Calculated properties

Compound; Case; Theory; Remark; Result
gas-phase dissociative electron attachment e⁻ + SiCpH2 → SiCpH⁻ (rearranged) + H; -; PBE0-D3(BJ)//ωB97X-D3(BJ); not checked against measurements; thermodynamic threshold energy at 0 K 1.60 eV
GaMe3 adsorbed on hydroxylated bixbyite Y2O3(111), with 3.1 bridging OH per nm²; coverage 0.52 per nm², intact; ωB97M-V//r2SCAN+rVV10; not checked against measurements; energy of adsorption, negative when adsorption is favorable -2.01 eV